With r2SCAN + spin-orbit coupling, we obtain for NiTaB [Cmcm] (r2SCAN-optimized geometry with lattice parameters c < a < b) a ballistic-limit conductance per cross-sectional area, current crossing the (111) plane of 0.501 ×10¹⁵ S/m². With LAK, we obtain for IrMg₃ [P6₃/mmc] (relaxed using the r2SCAN functional) a ballistic-limit conductance per cross-sectional area, current crossing the (0001) plane of 0.488 ×10¹⁵ S/m², a ballistic-limit conductance per cross-sectional area, current crossing the (10-10) plane of 0.443 ×10¹⁵ S/m², a ballistic-limit conductance per cross-sectional area, current crossing the (11-20) plane of 0.442 ×10¹⁵ S/m² and a ballistic-limit conductance per cross-sectional area, current crossing the (10-11) plane of 0.490 ×10¹⁵ S/m². Calculations on Y4C5 [Pbam] (r2SCAN structure, axes c < a < b) with LAK yield a ballistic-limit conductance per cross-sectional area, current crossing the (001) plane of 0.395 ×10¹⁵ S/m², a ballistic-limit conductance per cross-sectional area, current crossing the (100) plane of 0.290 ×10¹⁵ S/m², a ballistic-limit conductance per cross-sectional area, current crossing the (010) plane of 0.312 ×10¹⁵ S/m², a ballistic-limit conductance per cross-sectional area, current crossing the (110) plane of 0.312 ×10¹⁵ S/m², a ballistic-limit conductance per cross-sectional area, current crossing the (101) plane of 0.391 ×10¹⁵ S/m² and a ballistic-limit conductance per cross-sectional area, current crossing the (011) plane of 0.398 ×10¹⁵ S/m². With r2SCAN + spin-orbit coupling, we obtain for orthorhombic NiTa₂Se₅ (crystal structure from r²SCAN, cell edges a, b, c in order of increasing length) (remark: without dispersion, so weakly bound layers or chains may lie too far apart) a ballistic-limit conductance per cross-sectional area, current crossing the (111) plane of 0.103 ×10¹⁵ S/m². With DFT (PBEsol), we obtain for LaZn4 [Cmcm] (r2SCAN structure, axes c < a < b) a ballistic-limit conductance per cross-sectional area, current crossing the (111) plane of 0.478 ×10¹⁵ S/m². With DFT (PBEsol), we obtain for C49 ZrSi₂ (remark: not checked against measurements) a ballistic-limit conductance per cross-sectional area, current crossing the (111) plane of 0.335 ×10¹⁵ S/m² and a ⟨G/A⟩ in the ballistic limit, averaged over all plane normals of 0.305 ×10¹⁵ S/m². With hybrid DFT (HSE06), we obtain for TlNa₂ [C222₁] (structure optimized with r2SCAN, axes chosen so that b > c > a) (remark: its Fermi surface is small, so slight doping could change this greatly) a ballistic-limit conductance per cross-sectional area, current crossing the (001) plane of 0.0441 ×10¹⁵ S/m², a ballistic-limit conductance per cross-sectional area, current crossing the (100) plane of 0.0471 ×10¹⁵ S/m², a ballistic-limit conductance per cross-sectional area, current crossing the (010) plane of 0.0386 ×10¹⁵ S/m², a ballistic-limit conductance per cross-sectional area, current crossing the (110) plane of 0.0448 ×10¹⁵ S/m², a ballistic-limit conductance per cross-sectional area, current crossing the (101) plane of 0.0458 ×10¹⁵ S/m² and a ballistic-limit conductance per cross-sectional area, current crossing the (011) plane of 0.0432 ×10¹⁵ S/m². Calculations on LuB₂C₂ [P4/mbm] (relaxed using the r2SCAN functional) with LAK yield a ballistic-limit conductance per cross-sectional area, current crossing the (001) plane of 0.536 ×10¹⁵ S/m², a ballistic-limit conductance per cross-sectional area, current crossing the (100) plane of 0.492 ×10¹⁵ S/m², a ballistic-limit conductance per cross-sectional area, current crossing the (110) plane of 0.494 ×10¹⁵ S/m², a ballistic-limit conductance per cross-sectional area, current crossing the (101) plane of 0.495 ×10¹⁵ S/m² and a ballistic-limit conductance per cross-sectional area, current crossing the (111) plane of 0.495 ×10¹⁵ S/m². With DFT (PBEsol), we obtain for Cu3Au-type Ir₃Nb (relaxed using the r2SCAN functional) a ballistic-limit conductance per cross-sectional area, current crossing the (001) plane of 0.637 ×10¹⁵ S/m², a ballistic-limit conductance per cross-sectional area, current crossing the (110) plane of 0.603 ×10¹⁵ S/m² and a ballistic-limit conductance per cross-sectional area, current crossing the (111) plane of 0.618 ×10¹⁵ S/m². With r2SCAN + spin-orbit coupling, we obtain for hcp Pb [P63/mmc] (remark: not checked against measurements; the lattice has imaginary phonons at 295 K in one or more functionals) a ballistic-limit conductance per cross-sectional area, current crossing the (0001) plane of 0.774 ×10¹⁵ S/m², a ballistic-limit conductance per cross-sectional area, current crossing the (10-10) plane of 0.790 ×10¹⁵ S/m², a ballistic-limit conductance per cross-sectional area, current crossing the (11-20) plane of 0.766 ×10¹⁵ S/m², a ballistic-limit conductance per cross-sectional area, current crossing the (10-11) plane of 0.831 ×10¹⁵ S/m² and a ⟨G/A⟩ in the ballistic limit, averaged over all plane normals of 0.814 ×10¹⁵ S/m². With DFT (r2SCAN), we obtain for alpha-MgPd3 [I4/mmm] (r2SCAN structure) a ballistic-limit conductance per cross-sectional area, current crossing the (001) plane of 0.398 ×10¹⁵ S/m², a ballistic-limit conductance per cross-sectional area, current crossing the (100) plane of 0.627 ×10¹⁵ S/m², a ballistic-limit conductance per cross-sectional area, current crossing the (110) plane of 0.635 ×10¹⁵ S/m², a ballistic-limit conductance per cross-sectional area, current crossing the (101) plane of 0.620 ×10¹⁵ S/m² and a ballistic-limit conductance per cross-sectional area, current crossing the (111) plane of 0.630 ×10¹⁵ S/m². With LAK, we obtain for PdSb₂ [Pa-3] (relaxed using the r2SCAN functional) a ballistic-limit conductance per cross-sectional area, current crossing the (001) plane of 0.232 ×10¹⁵ S/m², a ballistic-limit conductance per cross-sectional area, current crossing the (110) plane of 0.237 ×10¹⁵ S/m² and a ballistic-limit conductance per cross-sectional area, current crossing the (111) plane of 0.238 ×10¹⁵ S/m². With r2SCAN + spin-orbit coupling, we obtain for NiTaTe₂ [Pmna] (r2SCAN-optimized geometry, lattice parameters a > b > c) (remark: without dispersion, so weakly bound layers or chains may lie too far apart) a ballistic-limit conductance per cross-sectional area, current crossing the (111) plane of 0.211 ×10¹⁵ S/m². With hybrid DFT (HSE06), we obtain for KNb4O6 [P4/mmm] (r2SCAN structure) a ballistic-limit conductance per cross-sectional area, current crossing the (001) plane of 0.311 ×10¹⁵ S/m², a ballistic-limit conductance per cross-sectional area, current crossing the (100) plane of 0.315 ×10¹⁵ S/m², a ballistic-limit conductance per cross-sectional area, current crossing the (110) plane of 0.269 ×10¹⁵ S/m², a ballistic-limit conductance per cross-sectional area, current crossing the (101) plane of 0.339 ×10¹⁵ S/m² and a ballistic-limit conductance per cross-sectional area, current crossing the (111) plane of 0.305 ×10¹⁵ S/m². With DFT (r2SCAN), we obtain for I [Immm] (crystal structure from r²SCAN, cell edges a, b, c in order of increasing length) (remark: without dispersion, so weakly bound layers or chains may lie too far apart; the lattice has imaginary phonons at 295 K in one or more functionals) a ballistic-limit conductance per cross-sectional area, current crossing the (111) plane of 0.608 ×10¹⁵ S/m². With hybrid DFT (HSE06), we obtain for NaCl-type LaTe (relaxed using the r2SCAN functional) (remark: without dispersion, so weakly bound layers or chains may lie too far apart) a ballistic-limit conductance per cross-sectional area, current crossing the (001) plane of 0.505 ×10¹⁵ S/m², a ballistic-limit conductance per cross-sectional area, current crossing the (110) plane of 0.549 ×10¹⁵ S/m² and a ballistic-limit conductance per cross-sectional area, current crossing the (111) plane of 0.565 ×10¹⁵ S/m².